With rev-vdW-DF2, we obtain for a 2D sheet of TaZrHfSe$_{6}$ (No. 146) (1-layer) a density of electronic states g(E) within roughly 0.2 eV on either side of the Fermi level of 0.418 states/eV per atom.